Simulation summary

## orthorhombic BGeZr₃ in Cmcm
r²SCAN results
electrons per atom (filled shells, Zr 4d): 2.9
band centre from the Fermi level (filled shells, Zr 4d): -1.68 eV
electrons per atom (filled shells, Ge 4s): 1.4
band centre from the Fermi level (filled shells, Ge 4s): -8.57 eV
electrons per atom (filled shells, Ge 4p): 3.1
band centre from the Fermi level (filled shells, Ge 4p): -2.38 eV

## cubic AcO₆PuRb₂ in Fm-3m
r2SCAN+U results
electrons per atom (filled shells, Rb 4p): 5.9
band centre from the valence band top (filled shells, Rb 4p): -9.27 eV
electrons per atom (filled shells, Ac 6d): 1.1
band centre from the valence band top (filled shells, Ac 6d): -2.32 eV
electrons per atom (filled shells, Ac 5f): 0.5
band centre from the valence band top (filled shells, Ac 5f): -1.83 eV

## Sc2V4Ge3C3 in C2/c
r²SCAN results
electrons per atom (filled shells, C 2p): 3.3
band centre from the Fermi level (filled shells, C 2p): -3.99 eV

## tetragonal Au₃Mg₂Zn in P4/mmm
r²SCAN results
electrons per atom (filled shells, Au 5d): 9.8
band centre from the Fermi level (filled shells, Au 5d): -5.09 eV
electrons per atom (filled shells, Zn 3d): 10
band centre from the Fermi level (filled shells, Zn 3d): -7.89 eV

## monoclinic Bi₄LaScY₂ in P2/m
r2SCAN+rVV10 results
electrons per atom (filled shells, Bi 6s): 1.6
band centre from the Fermi level (filled shells, Bi 6s): -10.70 eV
electrons per atom (filled shells, Bi 6p): 3.9
band centre from the Fermi level (filled shells, Bi 6p): -2.20 eV

## triclinic C₂₄H₂₃NO₅S in P1
r2SCAN+rVV10 results
electrons per atom (filled shells, N 2p): 3.7
band centre from the valence band top (filled shells, N 2p): -5.78 eV
electrons per atom (filled shells, S 3p): 3.7
band centre from the valence band top (filled shells, S 3p): -3.66 eV

## orthorhombic thorium selenite in Pna2₁
r²SCAN results
electrons per atom (filled shells, Th 6d): 1.4
band centre from the valence band top (filled shells, Th 6d): -3.67 eV
electrons per atom (filled shells, Th 5f): 0.6
band centre from the valence band top (filled shells, Th 5f): -2.29 eV
electrons per atom (filled shells, Se 4p): 2.1
band centre from the valence band top (filled shells, Se 4p): -4.68 eV

## orthorhombic LiMoO₈Sb₂ in Cmmm
r2SCAN+U results
electrons per atom (filled shells, O 2p): 5.0
band centre from the valence band top (filled shells, O 2p): -3.96 eV

## cubic PtRh₅Se₈ in F-43m
r²SCAN results
electrons per atom (filled shells, Pt 5d): 8.8
band centre from the Fermi level (filled shells, Pt 5d): -3.17 eV
electrons per atom (filled shells, Rh 4d): 8.0
band centre from the Fermi level (filled shells, Rh 4d): -2.69 eV
electrons per atom (filled shells, Se 4p): 4.2
band centre from the Fermi level (filled shells, Se 4p): -4.17 eV

## tetragonal scandium oxyorthosilicate in I4₁/amd
r²SCAN results
electrons per atom (filled shells, Sc 3d): 1.1
band centre from the valence band top (filled shells, Sc 3d): -2.61 eV
electrons per atom (filled shells, Si 3p): 0.9
band centre from the valence band top (filled shells, Si 3p): -3.81 eV
electrons per atom (filled shells, O 2p): 5.1
band centre from the valence band top (filled shells, O 2p): -2.13 eV

## tetragonal AuCo₂FeN in P4/mmm
r²SCAN results
electrons per atom (filled shells, Fe 3d): 6.5
band centre from the Fermi level (filled shells, Fe 3d): -3.47 eV
electrons per atom (filled shells, Co 3d): 7.7
band centre from the Fermi level (filled shells, Co 3d): -2.51 eV
electrons per atom (filled shells, Au 5d): 9.7
band centre from the Fermi level (filled shells, Au 5d): -5.26 eV

## tetragonal B₂Fe₅Ge in I4/mcm
r²SCAN results
electrons per atom (filled shells, B 2p): 2.8
band centre from the Fermi level (filled shells, B 2p): -4.95 eV

## hexagonal NiS₂Ti₆ in P-62m
r²SCAN results
electrons per atom (filled shells, Ti 3d): 3.1
band centre from the Fermi level (filled shells, Ti 3d): -1.70 eV
electrons per atom (filled shells, Ni 3d): 8.7
band centre from the Fermi level (filled shells, Ni 3d): -3.05 eV
electrons per atom (filled shells, S 3p): 4.6
band centre from the Fermi level (filled shells, S 3p): -6.17 eV

## monoclinic La₃O₂₄Y₁₃ in C2
r²SCAN results
electrons per atom (filled shells, La 5d): 1.2
band centre from the valence band top (filled shells, La 5d): -1.98 eV
electrons per atom (filled shells, La 4f): 0.2
band centre from the valence band top (filled shells, La 4f): -1.04 eV
electrons per atom (filled shells, Y 4d): 1.2
band centre from the valence band top (filled shells, Y 4d): -1.96 eV

## orthorhombic BBa₄Mn₃O₁₀ in Amm2
r2SCAN+U results
electrons per atom (filled shells, Ba 5p): 5.9
band centre from the valence band top (filled shells, Ba 5p): -10.77 eV
electrons per atom (filled shells, Mn 3d): 5.0
band centre from the valence band top (filled shells, Mn 3d): -3.46 eV
electrons per atom (filled shells, B 2p): 1.1
band centre from the valence band top (filled shells, B 2p): -4.37 eV

## Ti6MnSb2 in P-62m
r²SCAN results
electrons per atom (filled shells, Sb 5p): 3.8
band centre from the Fermi level (filled shells, Sb 5p): -3.86 eV